Computed values

an N dangling bond (backed by two Al and one Ga) with added F near the interface of SiO2 on the polar faces of Al0.25Ga0.75N, 1.0 Å into the Al0.25Ga0.75N from interface 2, the N face, (000-1), of Al0.25Ga0.75N against SiO2 by HSE (remark: one site in one model; the passivant doesn't stay bonded at the defect; the defect moves or rebonds away from this site) => spin-only total magnetic moment of the supercell, charge state -2 0.00 μ_B, minimum bond length at the F atom (F–Si bond), charge state -2 1.804 Å, atomic charge of F in the intrinsic atomic orbital basis, charge state -2 -0.50 e
near-interface N vacancy in Al2SiO5/GaN(0001), depth 0.8 Å in GaN, interface 2 = N-polar (000-1) GaN meeting Al2SiO5, 3 Ga + 1 Si nearest neighbours by HSE (remark: one site in one model) => spin-only total magnetic moment of the supercell, charge state -2 1 μ_B, shortest Si-Ga distance across the vacancy in charge state -2 2.55 Å, largest atomic Hirshfeld spin population, on Ga, charge state -2 0.17 μ_B